With r²SCAN, we obtain for the Σ39 (752)[-111] symmetric tilt grain boundary in bcc Mo (remark: this method missed its lab check) a GBE of 2.092 J/m^2 and an interface excess volume per area of 0.25 Å. With RPBE, we obtain for the Σ19 (331)[1-10] symmetric tilt grain boundary in L12 Al3Sc (remark: not checked against measurements) a grain boundary formation energy of 0.924 J/m^2. With GGA-PBEsol, we obtain for the Σ41 (540)[001] symmetric tilt grain boundary in fcc Au (remark: the same calculation in r2SCAN missed its lab check; may depend on the cell's size; sensitive to the k-points) a grain boundary formation energy of 0.332 J/m^2. Calculations on the Σ3 (112)[1-10] symmetric tilt grain boundary in rock-salt TiN with GGA-PBEsol (remark: not checked against measurements) yield a grain boundary formation energy of 2.460 J/m^2. Calculations on the Σ5 (210)[001] symmetric tilt grain boundary in θ-CuAl2 with r²SCAN (remark: not checked against measurements; may include another fault beside the boundary) yield a GBE of 0.379 J/m^2 and an interface excess volume per area of 0.02 Å. Calculations on the Σ53 (950)[001] symmetric tilt grain boundary in bcc W with GGA-PBEsol (remark: the same calculation in r2SCAN missed its lab check) yield a grain boundary formation energy of 2.772 J/m^2. Calculations on the Σ25 (534)[11-2] symmetric tilt grain boundary in diamond-cubic Si with HSE (remark: not checked against measurements) yield a grain boundary formation energy of 0.841 J/m^2. Calculations on the Σ13 (31-40) twin boundary in WC-type MoP with GGA-PBEsol (remark: not checked against measurements) yield a grain boundary formation energy of 1.214 J/m^2.